PtSSe (Se-Pt-S from the bottom) on PtS2 bilayer sliding from AbC AbC to AbC BcA stacking, sites labeled bottom to top, uppercase for anions and lowercase for cations, strained to the same lattice parameter
functional: r2SCAN+rVV10
remark: not checked against measurements
interlayer binding energy for AbC AbC stacking: 19.22 meV Å⁻²
E_b for sliding from AbC AbC stacking: 23.68 meV per unit cell
interlayer sliding barrier per area (AbC AbC start): 2.152 meV Å⁻²
barrier for layer sliding away from the AbC BcA registry: 14.24 meV per unit cell
peak shear stress τ_max, sliding from the AbC AbC stacking: 544 MPa

the gas-phase ion-pair formation e⁻ + Y(vinyl)3 → Y(vinyl)2⁺ + C2H3⁻ + e⁻
functional: CCSD(T)//ωB97X-D3(BJ)
remark: not checked against measurements
thermochemical threshold at 0 K: 8.25 eV

theta-Al2O3 (C2/m), complex formed by a Hf atom occupying an Al lattice site and an Al vacancy (Hf_Al–V_Al), charge -1, spin 1/2, on the Al site with 4 O at a mean 1.77 Å and the Al site with 6 O at a mean 1.93 Å, about Cs symmetry, nucleus: Al with 6 O at 1.84 to 2.05 Å, 1.89 Å from the atom with the most spin, mean of 2 alike
functional: r2SCAN on HSE06 geometries
remark: the isotropic part lacks core polarization
isotropic ²⁷Al HFCC: -24.8 MHz
²⁷Al dipolar hyperfine coupling b (A_∥ = a_iso + 2b): 1.02 MHz

P21/c Hf0.25Zr0.75O2 with 12.5% of the cations replaced by La, charge-balanced by O vacancies at 3.12% site concentration, zero stress, one Zr21Hf7La4O62 special quasirandom structure (SQS)
functional: r2SCAN
remark: not checked against measurements
smallest pseudocubic lattice constant: 5.223 Å
b_pc (a_pc ≤ b_pc ≤ c_pc): 5.266 Å
longest pseudocubic lattice parameter: 5.375 Å

amorphous In-Zn oxide (In:Zn = 1:2), O atom (neighbours Zn at 1.93 Å (which has 3 O), Zn at 2.01 Å (4 O), In at 2.18 Å (6 O), In at 2.20 Å (5 O); 2.59 Å from the defect) at an O vacancy (charge +2; the missing O was bonded to 3 In and 1 Zn; nearest metals In at 2.2 Å, Zn at 2.2 Å, In at 2.5 Å, In at 2.5 Å and Zn at 3.2 Å), 1 eV broadening, energy scale calibrated to ZnO's measured peak
functional: r2SCAN with a full core hole
remark: such values missed their lab check; a learned potential made the glass; includes a lasting rearrangement of the glass
O K-edge onset energy (σ = 0.25 Mb): 531.68 eV
spectral centroid E_c of the oxygen K-edge absorption in the range 528 to 548 eV: 538.36 eV
location of the 1st of 2 maxima in the O K-edge absorption cross-section: 533.9 eV
O K-edge photoabsorption peak location (no. 2 of 2): 537.2 eV

low-density amorphous InGaZnO4 (5.53 g/cm³), O atom (neighbours Zn at 1.89 Å (which has 4 O), In at 2.08 Å (6 O), In at 2.10 Å (5 O); 2.71 Å from the defect) at an O vacancy with one H 2.1 Å away (charge 0; as H on metal; the missing O was bonded to 2 In and 1 Zn; the metals nearest to the vacant site are In at 2.1 Å, In at 2.1 Å, Zn at 2.4 Å, Zn at 3.6 Å and Zn at 3.6 Å)
functional: r2SCAN
remark: not checked against measurements; a learned potential made the glass; the structure isn't a minimum in HSE06; it may ionize in a larger cell; this form is never the stable one in HSE06
A_iso(¹⁷O): -37.1 MHz
¹⁷O hyperfine tensor eigenvalue closest to zero: -29.9 MHz
intermediate-magnitude ¹⁷O A-tensor principal component: -30.4 MHz
¹⁷O hyperfine tensor eigenvalue of greatest magnitude: -51.0 MHz

HfO2 (polar orthorhombic Pca2₁) doped with Y on 6.25% of the cation sublattice and charge-balanced by vacancies on 1.56% of O sites, uniform switching with polar-spacer interchange, (111) film, ε_biax = +2%, one quasirandom Hf30Y2O63 cell
functional: PBEsol
remark: not checked against measurements
E_reversed − E_initial (dopants fixed in place): 9.3 meV per formula unit
ferroelectric polarization P_s along c, half of the total reversal 2P_s: 43.1 μC/cm²

AlN(0001), with three F for every four top Al atoms, Si atom (bonded to 3 C and Cl) of intact adsorbed SiMe3Cl, coverage 1.00 per nm²
functional: PBEsol ΔSCF on r2SCAN+rVV10 geometries
remark: not checked against measurements; the slab has an unscreened polarization field; at best metastable, as a reacted form is lower; a bond of the surface opens
Si 2p3/2 XPS chemical shift vs. Si bonded to 3 C and one Cl in gas-phase TMCS: 1.04 eV

a-InGaZnO (In:Ga:Zn = 2:3:1), Zn atom (neighbours O at 1.99, 2.00, 2.04, 2.13 and 2.25 Å; nearest metal Ga at 2.66 Å; 4.32 Å from the defect) at an O vacancy holding one H (charge 0; as H on metal; the missing O was bonded to 1 In, 2 Ga and 1 Zn; nearest metals Ga at 1.8 Å, Ga at 2.2 Å, In at 2.4 Å, Zn at 2.9 Å and Ga at 3.6 Å)
functional: r2SCAN
remark: a learned potential made the glass; it may ionize in a larger cell; this form is never the stable one in HSE06
s-like net spin within the atom's PAW radius: 0.014 electrons
p-electron spin moment of the atom within its PAW sphere: 0.014 electrons
d contribution to the atomic spin moment inside the PAW sphere: 0.016 electrons

4H-SiC(0001) with one H per top Si atom, after an uptake of 6.1 HCl nm⁻², reaction HCl(g) → HCl(surface, split or whole), 0.98 nm^2 surface supercell
functional: r2SCAN+rVV10
remark: this method missed its lab check on metals; a rebuilt layer, which a real surface needn't reach; on the hexagonally stacked one of this polytype's two terraces
avg. reaction energy, zero to current coverage: -0.66 eV
mean reaction energy between 4.1 nm⁻² and this coverage: -0.60 eV

fully strained Si0.5Ge0.5 epilayer on (001)-oriented silicon, Ge atom (bonded to 4 Si at 2.38 to 2.40 Å; 2.6 Å from the defect's centre; 7.7 Å into the Si0.5Ge0.5 from the other interface) at interstitial H (charge -1; 7.5 Å into the Si0.5Ge0.5 from the interface) in a stack
functional: PBEsol ΔSCF on HSE06 geometries
remark: atoms' shifts narrowly missed their lab check; one small model of the interface
Ge 2p BE shift vs. the same atom without the defect: -0.27 eV
initial-state component of the Ge 2p CLS vs. the same atom in the defect-free cell: -0.27 eV
final-state relaxation contribution to the Ge 2p BE shift vs. the same atom with no defect: 0.00 eV

amorphous In-Ga-Zn oxide (In:Ga:Zn = 1:3:2), O atom (neighbours Zn at 1.90 Å (which has 4 O), Ga at 1.91 Å (5 O), In at 2.16 Å (5 O); 2.44 Å from the defect) at interstitial H (charge -1; as H on metal; nearest metals In at 1.9 Å, Ga at 1.9 Å, Zn at 2.0 Å, Ga at 3.1 Å and Ga at 3.3 Å)
functional: r2SCAN
remark: not checked against measurements; a learned potential made the glass; usually not the lowest form at this charge; without the cell's charged background, about 0.2 eV higher per unit of positive charge; with the core hole its sign may differ
initial-state contribution to the O 1s binding energy shift from the average over O atoms in the defect-free film: -0.81 eV
initial-state O 1s core-level shift (CLS) from the same atom's binding energy in the pristine structure: -0.82 eV

clean (001) surface of monoclinic ZrO2, ordered monolayer of the sulfonic acid C12H26O3S (R-SO3H → RSO3* + H*, R = dodecyl, H* on a surface anion), molecules packed at 2.48 per nm², 2 to a cell
functional: rev-vdW-DF2
remark: this kind of calculation missed its lab check; such tilts were far too large; includes a rearrangement of the surface
avg. tail tilt vs. surface normal: 62.5 deg

monoclinic HfO2, complex formed by a La atom occupying a Hf lattice site and interstitial Cu (La_Hf–Cu_i), charge -1, spin 1/2, about C1 symmetry, nucleus: Hf with 7 O at 2.08 to 2.25 Å and 1 Cu at 2.59 Å, 2.59 Å from the atom with the most spin
functional: r2SCAN on HSE06 geometries
remark: this charge is never the stable one
net spin within the atom's Voronoi cell: 0.120 electrons

5-fold site on the ScF3(100) surface, reaction Sc(OiPr)3* → Sc vacancy + Sc(OiPr)3(g) at a top Sc atom (originally bonded to 5 F), 1.62 nm^2 surface supercell
functional: ωB97M-V//r2SCAN+rVV10
remark: not checked against measurements; a state may be metastable; includes a rearrangement of the surface; the vacancy's form may be peculiar to r2SCAN+rVV10
desorption energy (E_des) of the etch product: 5.65 eV

tin-doped Ga2O3 in the α (R-3c) phase (Sn on 3.12% of Ga sites, 1.3×10²¹ Sn atoms per cm³), non-SOC calculation, ordered array of neutral impurities, host at its undoped r2SCAN lattice constants
functional: HSE06 on r2SCAN geometries
remark: not checked against measurements
ΔE_VBM (doped minus undoped, host cores aligned): -0.055 eV
Bloch spectral weight of the VB edge: 99 %
VBM weight on Sn: 0.2 %
CBM shift upon doping, with host-core alignment: -0.246 eV
spectral weight retained by the conduction band edge: 98 %
proportion of the CBM wavefunction residing on Sn: 4.5 %

rutile SnO2, complex formed by an Al atom occupying a Sn lattice site and a Sb atom occupying a Sn lattice site (Al_Sn–Sb_Sn), ground-state configuration in each charge state
functional: HSEsol
remark: its two charges lie on unlike sites or axes; not checked against measurements
(0/+) donor level above the valence band: 0.35 eV
pressure coefficient of the (+1/0) transition level relative to the valence band maximum: -4 meV/GPa
d[E_C − ε(+1/0)]/dP: 58 meV/GPa

a-GaZnO (Ga:Zn = 1:1), 13 non-hydroxyl O atoms (those within 4 Å of the defect) at interstitial H (charge +1; as a hydroxyl; nearest metals Zn at 2.4 Å, Zn at 2.5 Å, Zn at 2.5 Å, Ga at 3.0 Å and Zn at 3.0 Å)
functional: r2SCAN
remark: not checked against measurements; a learned potential made the glass; without the cell's charged background, about 0.2 eV higher per unit of positive charge
average initial-state O 1s core-level binding energy shift relative to the same atoms in the defect-free structure: 0.15 eV

gaseous Pt(MeCp)Me, name: methyl(methylcyclopentadienyl)platinum
functional: G0W0@ωB97X-D3(BJ)//ωB97X-D3(BJ)
remark: not checked against measurements; a ground state's spin is unsure
BE of occupied level 19 (levels counted from the highest, degeneracies grouped): 24.0 eV
BE of occupied level 20 (levels counted from the highest, degeneracies grouped): 27.1 eV

Cu (Fm-3m), randomly placed Ar atoms on Cu sites, 2.9 per 100 lattice sites
functional: PBEsol
remark: the lattice partly rebuilt itself on relaxing; a cell changed shape, which a film might not allow
typical nearest-neighbor distance d(Ar–Ar): 2.91 Å
typical shortest Ar–Cu distance for each Ar atom: 2.52 Å
typical nearest-neighbor distance d(Cu–Cu): 2.47 Å

heavily Te-doped InN (P6₃mc) at a doping level of 8.9×10²⁰ cm⁻³ (2.78% of N replaced), non-SOC calculation, ordered array of neutral impurities, host at its undoped r2SCAN lattice constants
functional: HSE06 on r2SCAN geometries
remark: not checked against measurements
Ω_cell × rms electron–dopant matrix element M_kk′ for k and k′ 0.55 Å⁻¹ apart at 1.44 eV from the band edge: 61 eV Å³

hexagonal La2O3, Zr atom occupying a La lattice site (Zr_La), charge 0, spin 1/2, about Cs symmetry, nucleus: Zr with 5 O at 2.06 to 2.17 Å, part of the defect and with the most spin
functional: HSE06
remark: hardly checked against measurements for such a metal; this charge is never the stable one; the orbital term is left out, and may be large; the isotropic part lacks core polarization
⁹¹Zr anisotropic hyperfine coupling constant b (A∥ = a + 2b): -6.95 MHz

CoCl2* → CoCl* + Cl* step on Si-terminated CoSi2(111) at a CH3 precoverage of 5.4 nm⁻², cell cross-section 1.12 nm^2
functional: rev-vdW-DF2
remark: this method puts whole depositions too far uphill; the surface itself rearranges; the layer rearranges into a lower form than its reference
reaction energy with each species adsorbed separately: -0.39 eV

unpassivated (10-10) face of wurtzite ZnO, ordered monolayer of the alcohol C4H10O (R-OH → RO* + H*, R = butyl, H* on a surface anion), molecules packed at 3.98 per nm², 2 to a cell
functional: optB88-vdW on rev-vdW-DF2 geometries
remark: this kind of calculation missed its lab check; such changes were mostly too negative; protons moved, so the layer isn't quite the equation's product
change in work function after coating, taken as the vacuum-level step with band bending neglected: -0.98 eV